Computed values

[rev-vdW-DF2] cyclo[CCCH2CH2CHCHCH2CH2] adsorbed on Ir(100): nearest surface Ir distance from adsorbate C = 2.07 Å, longest carbon-carbon bond length in the adsorbate = 1.57 Å, C-H bond length of the adsorbed species = 1.16 Å
[r2SCAN meta-GGA] amorphous Ga-Zn-O with Ga:Zn = 5:1, O atom (bonded to 2 Ga and 1 Zn; 2.97 Å from the defect) at an O vacancy (charge 0; the missing O was bonded to 3 Ga; nearest metals Ga at 1.6 Å, Ga at 1.7 Å, Ga at 2.3 Å, Ga at 3.2 Å and Ga at 3.3 Å) (remark: not checked against measurements; a learned potential made the glass; includes a lasting rearrangement of the glass; with the core hole its sign may differ): initial-state oxygen 1s core-electron binding energy minus its mean value in the film without defects = -0.17 eV, defect-induced initial-state shift in the O 1s binding energy of the same atom = -0.01 eV
[r2SCAN+rVV10] β-Si3N4(0001) with 6.0 NH2/nm² and 6.0 NH/nm², band of the symmetric N-H stretch of weakly hydrogen-bonded NH2 bonded to Hf and Si (one mode per cell) at the reacting site after the step N-H* + HfCl4 → N-HfCl3* + HCl, 1.5 nm² surface cell (remark: not checked against measurements; the product may have lower forms): out-of-plane IR intensity per cell = 0.0 km/mol
[r2SCAN+rVV10] shorted metal-ferroelectric-metal structure of Pca2_1 Hf0.5Zr0.5O2(001) with W(110) as top and bottom electrodes, 8 cation planes thick, ordered alloy, bcc W strained to fit the film, abrupt single-domain model, polarization counted from cubic fluorite, with 1/2 O added and 1/2 H added for each outermost cation at its top interface, polarized toward the top interface (remark: not checked against measurements): top-interface n-type SBH change from its stoichiometric value = -0.36 eV